gaseous [CuCl]2, name: copper monochloride dimer; ωB97M-V//ωB97X-D3(BJ); Cu 3d AO contribution to the ionized MO (vertical ionization) 56 %; Cl 3p AO contribution to the ionized MO (vertical ionization) 41 %; root-mean-square (RMS) radius of the orbital from which the electron is removed in vertical ionization 1.8 angstrom